The (001) surface of Dy3CdO2(BH4)2Br4F (Pm) was studied in HSE06, as a correction to r2SCAN+rVV10 (remark: 4f levels left out), where its ionization potential from the HSE06 hybrid functional equals 7.92 eV and its E_vac − EC (HSE06) equals 3.29 eV.
W2Bi2O9 (Pbcn) was studied in HSE06, where its computed Eg (direct) equals 3.64 eV.
Ti3C2Sb (P63/mmc) was studied in r2SCAN, where its volume equals 13.2 Å³/atom.
CeGe24Si11O72 (P2) was studied in r2SCAN, where its total magnetic moment per atom equals 0.00 Bohr magnetons per atom.
Within r2SCAN, Au2BaGeS4 (I222) is found to have an optical dielectric constant calculated with r2SCAN of 5.96.
Hg2Ra9Se9 (I4/mmm) was studied in r2SCAN+rVV10, where its total magnetic moment per atom equals 0.00 Bohr magnetons per atom.
A Si_Ga center in digallium tritelluride (Cc) was studied in the study of a defect (r2SCAN+rVV10, against HSE06's band edges), where its formation energy of the defect with the Fermi level at mid-gap, under growth conditions that favour it equals 0.85 eV.
LiTaW3Se2S6 (P63/mmc) was studied in r2SCAN, where its formation energy from the elements equals -1.01 eV atom⁻¹.
AuCu3-type Pd3La was studied in r2SCAN, where its formation energy from the elements equals -0.82 eV atom⁻¹.
LiCuGa2O4 (P-3m1) was studied in HSE06, where its computed electronic band gap equals 2.97 eV.
Within the study of adsorption in HSE06 (starting from r2SCAN's structures), Zn3BeCa2P4(001) (C2/m) is found to have a HSE06 adsorption energy of CO of -0.59 eV.
Within an optimally tuned hybrid (PBE-based), alpha-silver aluminum oxide is found to have a tuned fraction of short-range exact exchange of 31.0 % and a ⟨r²⟩ − ⟨r⟩² of the Wannier function used for tuning of 0.88 Å².
Within r2SCAN, KBa7Sr7GdO32 (P1) is found to have a computed electronic band gap of 3.11 eV.
Hf6Y5La2N15 (Cm) was studied in r2SCAN, where its volume equals 13.8 Å³/atom.
NbCl5 (C2/m) was studied in HSE06, where its computed Eg (direct) equals 3.33 eV. Experimentally, it has a band gap of 2.7 eV.
AgAc2PO2 (P63/mmc) was studied in r2SCAN, where its formation energy from the elements equals -2.45 eV atom⁻¹.
Within r2SCAN, Zn3Al6SiP4Se8 (I-4) is found to have a formation energy from the elements of -0.82 eV atom⁻¹.
Ir2ZnS4(10-3) (C2/m) was studied in r2SCAN, where its surface formation energy equals 0.60 J/m2.
Within r2SCAN, a H_i center in Mo3Ge2Si4 (I4/mmm) is found to have a net cell magnetic moment change ΔM for one added H atom of 0.00 μ_B.
CrSr4O6 (R-3c) was studied in r2SCAN, where its formation energy from the elements equals -2.82 eV atom⁻¹.
Hf7Mg8PbF48(111) (Fm-3m) was studied in r2SCAN, where its surface formation energy equals 0.82 J/m2.
The (11-1) surface of Pb2Ta2O7 (P2/c) was studied in r2SCAN, where its surface formation energy equals 0.68 J/m2.
Within r2SCAN, Ni4ZrHf3 (Pmm2) is found to have an average vacancy-set energy of 2.17 eV.
Within r2SCAN, Ga2IrCa6 (P-62m) is found to have a volume of 27.9 Å³/atom.
Within r2SCAN, Be4Pd3Ni (P4/mmm) is found to have a mass per unit volume of 8.16 g/cm^3, a formation energy ΔEcp relative to the most competing phases of 14 meV/atom, an E_coh per atom of 4.55 eV atom⁻¹ and a density of states at the Fermi energy of 0.30 per eV per atom.
Ag2CdGeSe4 (I-4) was studied in HSE06 with spin-orbit coupling, where its computed electronic band gap equals 1.08 eV.
Within HISS, ZrLuBa2HO5 (I4mm) is found to have a computed bandgap energy Eg from HISS of 5.55 eV and an offset of the lowest direct gap above the band gap calculated with HISS of 0.50 eV.
Within HSE06, Al3Lu2La3O12 (Ia-3d) is found to have a computed Eg (direct) of 5.04 eV.
InCs2Br5 (P4/mmm) was studied in r2SCAN+rVV10, where its formation energy from the elements equals -1.57 eV atom⁻¹.
Al4Ga2Zn3Se12 (C2) was studied in HSE06, where its computed Eg (direct) equals 2.79 eV and its computed band gap with SOC equals 2.70 eV.
Ir3Si4 (Pnma) was studied in r2SCAN, where its mass per unit volume equals 11.27 g/cm^3, its formation energy ΔEcp relative to the most competing phases equals -2 meV/atom, its E_coh per atom equals 6.43 eV atom⁻¹ and its density of states at the Fermi energy equals 0.11 per eV per atom. In experiments on Ir3Si4 (Pnma), the density is 11.36 g/cm³ (Rh3Si4 type, powder, X-ray density).
Mn2USi2 (I4/mmm) was studied in r2SCAN, where its largest atom-resolved magnetic moment equals 3.13 μ_B, its saturation magnetization equals 0.00 T, its absolute value of the spin polarization at EF equals 0.00 % and its energy by which FM order is favored over the best competing order equals -90 meV per magnetic atom.